When the (20-1) face of Mg3In4Se9 (C2) is calculated with r2SCAN+rVV10, the surface energy γ is 0.6 J m⁻².
We ran r²SCAN on the (10-10) face of CuSe (P6_3mc) and found that its surface energy γ is 0.4 J m⁻².
When the (100) face of CdZnTe2 (I-42d) is calculated with r²SCAN, the surface energy γ is 0.4 J m⁻².
When the (1-10) surface of Rb31BaAcTi7O32 (P1) is calculated with r²SCAN (remark: perhaps lowered by a distortion), the surface energy γ is 0.4 J m⁻².
We ran PBEsol on the (01-12) face of Sc2C (P-3m1) and found that its surface energy γ is 1.3 J m⁻².
When the (201) surface of TaNb (P42/mmc) is calculated with r²SCAN, the surface energy γ is 2.4 J m⁻².
When the (100) face of PbMo2O5(SeO3)2 (P-1) is calculated with r2SCAN+rVV10, the surface energy γ is 0.2 J m⁻².
We ran r2SCAN+rVV10 on the (11-20) face of Mg4Cd4O(O2)F12 (R3m) and found that its surface energy γ is 0.8 J m⁻².